Task: estimate the r2SCAN+rVV10 result for In3Se4 [R-3m].
Answer: rigidity modulus 10 GPa and tensile modulus 27 GPa

Task: estimate the r²SCAN result for Pt15AgSi8 [I-4m2].
Answer: E_f -0.69 eV atom⁻¹

Task: estimate the r2SCAN+rVV10 result for the (111) surface of BaTl8 [I4/mmm].
Answer: surface energy per unit area 0.57 J m-2

Task: estimate the r²SCAN result for Sc6Se2S [P2_1/c].
Answer: calculated bandgap 0.00 eV